Calculated properties

initially bare Mo(110), after adsorbing 3.6 S per nm², 0.84 nm² cell by r2SCAN+rVV10 (remark: from a provisional projection) -> mean S-Mo ICOHP for added S bonded to 4 Mo -2.53 eV, mean sulfur–molybdenum bond order (ICOBI) for added sulfur bound to 4 Mo 0.42